Simulation summary

[PBEsol against the same mixture relaxed again] tetragonal V3TiO in P4/nmm, compare: mixture: energy above the competing phase assemblage at the GGA-PBEsol level = 4 meV per atom